Calculated properties

With r2SCAN+rVV10, we obtain for a surface Cl atom (bonded to Mg of the adsorbate; 0.5 Å above the adsorbate-free surface's top heavy atom) beside reacted MgCp2 (turned into C10H10ClMg (with Cl from the slab, on Cl and Si)) on dimerized (100) surface of Si0.5Ge0.5 with (2×1) periodicity and one chlorine atom adsorbed on each dimer atom (adsorbate coverage of 0.82 per nm²) (remark: one random arrangement of the alloy; other products may be lower) a substrate–adsorbate bond distance d(Cl–Mg) of 2.29 Å.